First-principles data

[r2SCAN+rVV10] clean InAs(110), reaction TiCl4 → TiCl3* + Cl* (dissociative adsorption), 1.57 nm² cell: length of the newly formed Ti-As bond in the product = 2.43 Å, length of the newly formed Cl-In bond in the product = 2.38 Å